Simulation summary

According to DFT (r2SCAN), triclinic NaY11Zr3TcO24 (space group P1, no. 1) (remark: the magnetic order is undecided) has a net magnetic moment μ of 0.07 μB per atom.
According to DFT (r2SCAN), cubic VNi20Al2B6 (space group Fm-3m, no. 225) has a net magnetic moment μ of 0.00 μB per atom.
At the DFT (r2SCAN) level, KZr3N4 (space group R-3m) shows a net magnetic moment μ of 0.00 μB per atom.
At the DFT (r2SCAN) level, orthorhombic Ni12Pt12B (space group Fmmm, no. 69) shows a net magnetic moment μ of 0.57 μB per atom.